Calculations on the (001) surface of orthorhombic CsMnO4 (Pnma) (11.9 Å film) with hybrid DFT (HSE06) yield an electron affinity (EA) of 4.66 eV.
With rVV10, we obtain for a sheet of In3Ga3STe5 (Cm) (1 layer) (remark: doubtful) an electron affinity (EA) of 4.23 eV.
With hybrid DFT (HSE06), we obtain for the (110) surface of Ag2ZnGeS4 (Pmn21) (10.2 Å film) an electron affinity (EA) of 3.64 eV.
With DFT (LDA), we obtain for a (11-20)-oriented LaCuS2 surface (P3m1) (thickness t = 12.1 Å) an electron affinity (EA) of 2.75 eV.
Calculations on a (110)-oriented NaAgC2 surface (P4/mmm) (thickness t = 7.9 Å) with TASK yield an electron affinity (EA) of 2.50 eV.
With WC, we obtain for a (110) film of SrSiAs2 (about 10 Å thick (on the ordered crystal's own axes), with Sb for the outermost As) an electron affinity (EA) of 3.28 eV.
Calculations on a (110)-oriented Ag2CdGeSe2Te2 surface (Fmm2) (thickness t = 9.2 Å) with HISS+SOC yield an electron affinity (EA) of 4.19 eV.
Calculations on a (010)-oriented barium zincate surface (Pna2_1) (thickness t = 3.7 Å) with DFT (r2SCAN) yield an electron affinity (EA) of 1.10 eV.
Calculations on a (100) thin film of Ba2OHI (with a thickness of about 12 Å, orientation given in the ordered crystal's own axes) with sX-LDA yield an electron affinity (EA) of 1.49 eV.
Calculations on a (001)-oriented inverse perovskite Ba3GeO surface (Pnma) (thickness t = 11.2 Å) with DFT-PBEsol yield an electron affinity (EA) of 1.73 eV.
With HISS, we obtain for a freestanding sheet of Mo3S2Se4 (Cm) (1-layer) (remark: doubtful) an electron affinity (EA) of 3.84 eV.
With MS1, we obtain for the (11-20) surface of TlTaF6 (R-3m) (7.8 Å film) an electron affinity (EA) of 3.46 eV.
With r²SCAN+rVV10, we obtain for a freestanding sheet of CaMnCl4 (P2/m) (2-layer-thick film) an electron affinity (EA) of 3.70 eV.
With HSE03, we obtain for a (100)-oriented potassium manganese chloride surface (P4/mbm) (thickness t = 6.9 Å) (remark: not the ground state) an electron affinity (EA) of 2.17 eV.
Calculations on a freestanding sheet of Hf2TiSe6 (P-31m) (4-layer-thick film) with HSE06+D3 (remark: doubtful: the result may have an error that comes from the set-up or the analysis) yield an electron affinity (EA) of 5.08 eV.
With SCAN+rVV10, we obtain for a (11-20)-oriented SrPtWO6 surface (P312) (thickness t = 10.5 Å) (remark: doubtful: a missing or small moment may come from starting with too little spin, or none) an electron affinity (EA) of 5.58 eV.